Calculated properties

Crystal & Case & Functional & Remark & Mean length of the N-Si bonds to the surface [Å] & Mean Bader charge of a molecule's largest adsorbed fragment [e] & Change in the cell's dipole moment from the uninhibited surface (positive if its positive end points outward) [e Å] \\
\hline
a-Si₃N₄ surface bearing 4.3 NH₂ groups and 4.3 NH groups per nm² & full inhibitor layer of imidazole (bound by imidazole → C3H3N2* + H*, opening a bond of the surface), 1.16 nm² cell, 1.7 molecules per nm² & r2SCAN+rVV10 & one more molecule would fit; one patch of a glass that a learned potential made; sensitive to the site; the slab has a lower form; this layer may not form & 1.77 & -0.84 & -0.77 \\